Simulation summary

1. C54 TiSi2 [Fddd], Sn substituting for Si, under -3% of biaxial strain in the (010) plane, 6.25% Sn: DFT (r2SCAN) electronic DOS in a window of about ±0.4 eV centered on the Fermi energy 0.322 states/eV per atom
2. delta-MoN [#186]: RPBE electronic DOS in a window of about ±0.4 eV centered on the Fermi energy 0.408 states/eV per atom
3. Hf₃P₂Se₂S [#38]: DFT-PBE electronic DOS in a window of about ±0.4 eV centered on the Fermi energy 0.225 states/eV per atom
4. Cd₂SSe [#166], neutral selenium-on-sulfur antisite defect, supercell size: 28 atoms: DFT-PBEsol electronic DOS in a window of about ±0.4 eV centered on the Fermi energy 0.130 states/eV per atom
5. dhcp Co, iron on a lattice site (site 2 of 2), x_Fe = 25%: DFT-PBE electronic DOS in a window of about ±0.4 eV centered on the Fermi energy 1.120 states/eV per atom, spin polarization near E_F -52.03 %, total magnetization of the cell 7.306 μB, maximum site-projected spin moment 2.436 μB
6. rutile-type IrO₂: DFT-PBEsol electronic DOS in a window of about ±0.4 eV centered on the Fermi energy 0.464 states/eV per atom
7. Ti₂TaRu₃ [#65]: optB88-vdW (remark: doubtful) electronic DOS in a window of about ±0.4 eV centered on the Fermi energy 0.610 states/eV per atom
8. WTi₃Si₄ [#25], neutral tungsten monovacancy, supercell size: 32 atoms: DFT-PBE electronic DOS in a window of about ±0.4 eV centered on the Fermi energy 0.657 states/eV per atom
9. TaSi5Ge6 [P-4m2]: GFN1-xTB (tight binding) electronic DOS in a window of about ±0.4 eV centered on the Fermi energy 0.597 states/eV per atom
10. Ga₂SbBi [#160], tellurium substituting for bismuth, x_Te = 14.3%: PW91 electronic DOS in a window of about ±0.4 eV centered on the Fermi energy 0.125 states/eV per atom
11. ZrCl₃ [#193], tungsten substituting for zirconium, 1 out of 6: DFT (LDA) electronic DOS in a window of about ±0.4 eV centered on the Fermi energy 0.409 states/eV per atom
12. L12 NiPt3 [Pm-3m], neutral Ni vacancy, 32-atom cell: DFT-PBEsol electronic DOS in a window of about ±0.4 eV centered on the Fermi energy 1.432 states/eV per atom, spin polarization near E_F -26.17 %, total magnetization of the cell 7.6 μB, maximum site-projected spin moment 0.716 μB
13. ZrMn₄Al₈ [#139], gallium substituting for aluminum (14-fold site), x_Ga = 12.5%: TPSS electronic DOS in a window of about ±0.4 eV centered on the Fermi energy 0.624 states/eV per atom
14. CrHf₂CN₂ [#156]: DFT-PBEsol electronic DOS in a window of about ±0.4 eV centered on the Fermi energy 0.247 states/eV per atom, spin polarization near E_F -8.93 %, maximum site-projected spin moment 1.779 μB
15. Zr2TiPtSi4 [Pm], Nb substituting for Zr (15-fold site), 12.5% Nb: DFT (r2SCAN) electronic DOS in a window of about ±0.4 eV centered on the Fermi energy 0.481 states/eV per atom
16. PtTe₂ [#164]: PBE+D3(BJ) (remark: doubtful) electronic DOS in a window of about ±0.4 eV centered on the Fermi energy 0.379 states/eV per atom
17. ZrMoTe₄ [#11], tantalum substituting for zirconium, x_Ta = 12.5%: rVV10 electronic DOS in a window of about ±0.4 eV centered on the Fermi energy 0.461 states/eV per atom
18. ScZr2CN2 [P3m1]: DFT (r2SCAN) electronic DOS in a window of about ±0.4 eV centered on the Fermi energy 0.192 states/eV per atom
19. WN [#186], (10-10) facet, slab thickness = 10.1 Å: DFT-PBEsol electronic DOS in a window of about ±0.4 eV centered on the Fermi energy 0.622 states/eV per atom
20. Nb₃Co₈Al [#12]: DFT-PBE electronic DOS in a window of about ±0.4 eV centered on the Fermi energy 0.737 states/eV per atom
21. VTaNbC₃ [#156], neutral niobium monovacancy, supercell size: 24 atoms: WC electronic DOS in a window of about ±0.4 eV centered on the Fermi energy 0.343 states/eV per atom
22. Co₃NiGeSi₃ [#146], neutral germanium monovacancy, supercell size: 32 atoms: DFT-PBEsol electronic DOS in a window of about ±0.4 eV centered on the Fermi energy 0.386 states/eV per atom
23. MoRu₃Si₄ [#187]: AM05 electronic DOS in a window of about ±0.4 eV centered on the Fermi energy 0.529 states/eV per atom
24. Fe₅Ni₃ [#21], +2% biaxial epitaxial strain on (001), i.e. {110} referred to the cubic parent cell: optB88-vdW electronic DOS in a window of about ±0.4 eV centered on the Fermi energy 1.048 states/eV per atom, spin polarization near E_F -39.77 %, maximum site-projected spin moment 2.561 μB